According to GGA-PBEsol, Ca2CdAsSb in Cmc21 has an average volume per atom of 26.9 A^3/atom.
At the GGA-PBEsol level, Fe2S3N in Pm shows an average volume per atom of 11.6 A^3/atom.
According to PET-OMat-S (machine-learned potential), Mn8Co4SiGe3 in P-43m has an average volume per atom of 11.6 A^3/atom.
According to BLYP, CsRbAuP in Ama2 has an average volume per atom of 36.6 A^3/atom.
According to HSE, CsKO8Cl2 in R-3m has an average volume per atom of 17.9 A^3/atom.
At the EAM (force field) level, Ti8Ta in I4/mmm shows an average volume per atom of 17.9 A^3/atom.
According to GGA-PBEsol, ScPt4In3 in C2/m has an average volume per atom of 17.6 A^3/atom.
At the r²SCAN level, BiSb3 in R-3m shows an average volume per atom of 33.1 A^3/atom.